Calculated properties

formula  space group  system  method  remark  dissociative adsorption barrier of gas-phase H2O (MLIP, on MLIP-relaxed structures) [eV]
ThOSe  P4/nmm  (100) surface  PET-MAD, on structures that it relaxed and DFT didn't  on (100), with the saddle 0.92 eV below the gas  0.00